We ran WC on VPdPt (Pmmm) (1 + 1 superlattice) and found that its mean density of states in a window of roughly ±0.4 eV centred on EF is 0.782 states/eV per atom.
When hexagonal ZnPd3 (P63/mmc, hexagonal) is calculated with PBEsol, the a is 5.451 angstrom, the cell length c is 4.432 angstrom, the ρ_calc is 11.20 g/cm^3, the average nearest-neighbour interatomic distance is 2.706 angstrom and the mean nearest-neighbour (NN) distance of zinc for a coordination number of 12 is 2.718 angstrom.